DFT results

| formula | symmetry | functional | remark | result |
|---|---|---|---|---|
| Al₂Pd | I4/mmm | r2SCAN | - | interband ε2 (0.5 eV) 32; interband ε2 (0.75 eV) 23; interband ε2 (1 eV) 15; interband ε2 (1.25 eV) 19; interband ε2 (1.5 eV) 27; interband ε2 (2 eV) 17 |
| Rb3Sm(BO3)2 | P-3m1 | r2SCAN | - | nearest neighbours (B–O) 1.39 Å; nearest neighbours (Sm–O) 2.34 Å; nearest neighbours (Rb–O) 2.88 Å |
| La2CoGeO6 | R-3 | r²SCAN+U shifted to the HSE06 gap | - | refractive index at long wavelengths 2.08; electronic permittivity 4.33; refractive index at 589 nm 2.12; birefringence at long wavelengths 0.050; birefringence at 589 nm 0.053; Abbe number 39 |
| CdCu₂GeTe₃S | Cm | r²SCAN+rVV10 | - | electron density of states mass 0.23 m_e; effective density of conduction states at 300 K 2.8e+18 per cm³; distance to the next conduction band 1.36 eV; hole mass 0.37 m_e; hole density of states mass 0.65 m_e; effective density of valence states at 300 K 1.3e+19 per cm³ |
| GaIn₂Mg₆ | C2/m | r2SCAN | - | electrons per atom (filled shells, Ga 4p) 3.1; band centre from the Fermi level (filled shells, Ga 4p) -2.65 eV |
| Mn₂PrSi₂ | I4/mmm | r2SCAN | 4f moments left out | log moment slope with log volume 0.76; hydrostatic bulk modulus 89.7 GPa |
| ZrAu2Zn3 | P6/mmm | r2SCAN | - | states at the Fermi level 0.33 per eV per atom |
| CsK2LaI6 | R3 | r²SCAN+rVV10 | - | volume 51 Å³ per atom |